DFT results

When KMgNiCl6 in C2 is calculated with r2SCAN+U+rVV10, the energy separation to the next valence band of the same spin is 0.13 eV.

We ran r2SCAN meta-GGA on Ag2Cr2SbS6 in C2/m and found that its energy separation to the next valence band of the same spin is 0.94 eV.

We ran r2SCAN meta-GGA on perovskite NaOsO3 and found that its energy separation to the next valence band of the same spin is 0.00 eV.

When K3Li2HgF9 in P-3m1 is calculated with r2SCAN meta-GGA, the energy separation to the next valence band of the same spin is 0.00 eV.

When GdAgSeS in P2_1 is calculated with r2SCAN meta-GGA, the energy separation to the next valence band of the same spin is 0.43 eV.

We ran r2SCAN+U on CrF3 in R-3c and found that its energy separation to the next valence band of the same spin is 0.00 eV.

We ran r2SCAN+U on Mg30MnNbO32 in P4/mmm and found that its energy separation to the next valence band of the same spin is 0.00 eV and its absolute energy difference between the majority- and minority-spin VBMs is 2.14 eV.

We ran r2SCAN+U on strontium cobalt vanadate in I4_1cd and found that its energy separation to the next valence band of the same spin is 0.00 eV.

We ran r2SCAN+U on Cu2Ti3W(PO4)6 in P1 and found that its energy separation to the next valence band of the same spin is 0.06 eV and its absolute energy difference between the majority- and minority-spin VBMs is 0.03 eV.

We ran r2SCAN meta-GGA on GdMoO4F in P21/c and found that its energy separation to the next valence band of the same spin is 0.00 eV.

When Nb3ICl7 in P3m1 is calculated with r2SCAN+rVV10, the energy separation to the next valence band of the same spin is 0.83 eV.

We ran r2SCAN meta-GGA on Cs4OsO4 in I4/m and found that its energy separation to the next valence band of the same spin is 0.00 eV.